| formula | case | functional | remark | transition level above valence band of GaN (+3/+2) [eV] | transition level above valence band of GaN (+2/+1) [eV] |
|---|---|---|---|---|---|
| N vacancy near the Si₃N₄/polar-GaN interfaces | 3.7 Å into the amorphous Si3N4 from interface 2, the N face, (000-1), of GaN against Si3N4, at a site bonded to 3 Si | HISS | one site in one model; includes a wider rearrangement of the stack; not converged with the cell's size; the same calculation in HSE06 missed its lab check | 1.37 | 1.92 |